Simulation summary

amorphous InGaZnO4 cooled from the melt at 270 K/ps, Zn atom (bonded to 4 O; to 5 O without the defect; 3.71 Å from the defect) at an O vacancy (charge 0; the missing O was bonded to 1 In, 1 Ga and 1 Zn; nearest metals Zn at 1.3 Å, Ga at 2.0 Å, In at 2.4 Å, Ga at 3.2 Å and Ga at 3.5 Å) | DFT-r2SCAN (remark: not checked against measurements; a learned potential made the glass; with the core hole its sign may differ) | initial-state chemical shift of the Zn 1s binding energy from its mean in the defect-free film: 0.20 eV | change in the atom's initial-state Zn 1s binding energy on introducing the defect: 0.44 eV
a-In–Ga–Zn–O with cation ratio In:Ga:Zn = 2:1:1, Zn atom (bonded to 4 O; 3.48 Å from the defect) at an O vacancy (charge 0; the missing O was bonded to 1 In, 1 Ga and 1 Zn; nearest metals Ga at 1.5 Å, In at 1.7 Å, Zn at 2.0 Å, Ga at 3.1 Å and Zn at 3.5 Å) | DFT-r2SCAN (remark: not checked against measurements; a learned potential made the glass; with the core hole its sign may differ) | initial-state chemical shift of the Zn 1s binding energy from its mean in the defect-free film: -0.17 eV | change in the atom's initial-state Zn 1s binding energy on introducing the defect: -0.03 eV
amorphous In-Ga-Zn oxide (In:Ga:Zn = 1:3:6), Zn atom (bonded to 4 O; 3.99 Å from the defect) at interstitial H (charge +1; as a hydroxyl; nearest metals Ga at 2.3 Å, Zn at 2.5 Å, In at 2.6 Å, In at 2.9 Å and Ga at 2.9 Å) | DFT-r2SCAN (remark: not checked against measurements; a learned potential made the glass; without the cell's charged background, about 0.2 eV higher per unit of positive charge; with the core hole its sign may differ) | initial-state chemical shift of the Zn 1s binding energy from its mean in the defect-free film: -0.13 eV | change in the atom's initial-state Zn 1s binding energy on introducing the defect: -0.01 eV
a-InZnO (In:Zn = 1:3), Zn atom (with a share of the trapped electrons; neighbours O at 1.97, 1.97 and 2.07 Å; nearest metal Zn at 2.52 Å; 2.16 Å from the defect) at interstitial H (charge -1; as a hydroxyl; nearest metals Zn at 2.2 Å, Zn at 2.4 Å, Zn at 2.4 Å, Zn at 2.4 Å and Zn at 2.4 Å) | DFT-r2SCAN (remark: not checked against measurements; a learned potential made the glass; it may ionize in a larger cell; metals trap two of the electrons, and in HSE06 such forms are almost never as stable as charge +1; without the cell's charged background, about 0.2 eV higher per unit of positive charge; with the core hole its sign may differ) | initial-state chemical shift of the Zn 1s binding energy from its mean in the defect-free film: 0.64 eV | change in the atom's initial-state Zn 1s binding energy on introducing the defect: 0.65 eV
a-In–Ga–Zn–O with cation ratio In:Ga:Zn = 3:1:1, Zn atom (bonded to 4 O; 2.98 Å from the defect) at an O vacancy holding one H (charge +1; as H on metal; the missing O was bonded to 2 In and 1 Zn; nearest metals In at 1.9 Å, In at 2.2 Å, Zn at 3.0 Å, Ga at 3.2 Å and In at 3.7 Å) | DFT-r2SCAN (remark: not checked against measurements; a learned potential made the glass; includes a lasting rearrangement of the glass; without the cell's charged background, about 0.2 eV higher per unit of positive charge; with the core hole its sign may differ) | initial-state chemical shift of the Zn 1s binding energy from its mean in the defect-free film: 0.38 eV | change in the atom's initial-state Zn 1s binding energy on introducing the defect: 0.35 eV
a-GaZnO (Ga:Zn = 5:1), Zn atom (bonded to 4 O; 2.48 Å from the defect) at an O vacancy holding two H (charge +2; as one H on metal and a hydroxyl; the missing O was bonded to 2 Ga and 2 Zn; nearest metals Ga at 1.8 Å, Zn at 2.2 Å, Ga at 2.3 Å, Zn at 2.5 Å and Ga at 3.2 Å) | DFT-r2SCAN (remark: not checked against measurements; a learned potential made the glass; without the cell's charged background, about 0.2 eV higher per unit of positive charge; with the core hole its sign may differ) | initial-state chemical shift of the Zn 1s binding energy from its mean in the defect-free film: 0.17 eV | change in the atom's initial-state Zn 1s binding energy on introducing the defect: 0.48 eV
a-In–Ga–Zn–O with cation ratio In:Ga:Zn = 1:1:2, Zn atom (bonded to 4 O; 3.75 Å from the defect) at an O vacancy (charge 0; the missing O was bonded to 1 Ga and 2 Zn; nearest metals Ga at 1.5 Å, Zn at 1.6 Å, Zn at 1.7 Å, Zn at 3.2 Å and Ga at 3.3 Å) | DFT-r2SCAN (remark: not checked against measurements; a learned potential made the glass; with the core hole its sign may differ) | initial-state chemical shift of the Zn 1s binding energy from its mean in the defect-free film: 0.37 eV | change in the atom's initial-state Zn 1s binding energy on introducing the defect: 0.14 eV
a-In–Ga–Zn–O with cation ratio In:Ga:Zn = 3:1:2, Zn atom (bonded to 4 O; to 5 O without the defect; 2.52 Å from the defect) at interstitial H (charge +1; as a hydroxyl; nearest metals In at 2.5 Å, Zn at 2.5 Å, Zn at 2.5 Å, Ga at 2.7 Å and Ga at 3.0 Å) | DFT-r2SCAN (remark: not checked against measurements; a learned potential made the glass; without the cell's charged background, about 0.2 eV higher per unit of positive charge; with the core hole its sign may differ) | initial-state chemical shift of the Zn 1s binding energy from its mean in the defect-free film: -0.07 eV | change in the atom's initial-state Zn 1s binding energy on introducing the defect: 0.06 eV